Calculated properties

| Formula | Space group | System | Theory | Remark | Average electron effective mass [mₑ] | measured |
|---|---|---|---|---|---|---|
| ordered MoS0.5Se1.5 | - | 2D slab | LDA (VWN) | - | 0.50 | - |
| SnSi2O6 | No. 21 | on the lattice of GeSi2O6 | r2SCAN | - | 0.62 | - |
| copper bismuth sulfide (CuBiS2) | No. 62 | +3% uniaxial strain along [100] | PBE | doubtful: the k-points may have missed a band edge, or a crossing of bands | 0.46 | - |
| beta-Si3N4 | P63/m | +3% shear strain between [11-20] and [1-100] | GLLB-SC | - | 0.43 | Si3N4 (amorphous): electron mass = 0.5 m_e (film, approximate value) |
| CdZnNbVO7 | P1 | -3% biaxial strain in the (001) plane, other dimensions held | PBE | - | 1.96 | - |
| lanthanum iron aluminum oxide (LaFeAl2O6) | No. 155 | on the lattice of LaLuAl2O6 | r2SCAN | - | 1.67 | - |
| Mg3H4O5 | P-3m1 | -1% uniaxial strain along [1-100] | r2SCAN+rVV10 | - | 0.45 | - |
| Zn2CdS2Se | No. 156 | +1.2% biaxial strain in the (0001) plane | mBJ | - | 0.24 | - |
| Mg3SeTe2 | No. 156 | - | GLLB-SC | - | 0.24 | - |
| Zn5S4Se | Cm | - | PBEsol | - | 0.15 | - |
| zinc cadmium indium selenide (ZnCdIn4Se8) | No. 5 | - | PBE | - | 0.10 | - |
| cubic CsSnCl3 | Pm-3m | - | PBEsol | - | 0.12 | - |
| ordered CsCl0.6Br0.4 | No. 65 | +1% uniaxial strain along [010] | PBEsol | - | 0.32 | - |
| GeSi2N4 | No. 9 | - | PBEsol | - | 0.51 | - |
| orthorhombic perovskite scandium orthoaluminate | - | -3% uniaxial strain along [001] | PBEsol | doubtful: the differences between the cells may be largely numerical noise or rounding | 2.55 | - |
| alpha-NaOH | Cmcm | +1.5% biaxial strain in the (001) plane | r2SCAN | - | 0.51 | - |